Simulation summary

SnWS₄ (R3m); r2SCAN+rVV10 (remark: doubtful: the gap is so narrow that the bands may be inverted); hole effective mass mh* harmonically averaged over directions 0.675 m_0
Pb₂Cr₃As₂O₂ (I4̄m2); LDA; net magnetization 0.38 μ_B/atom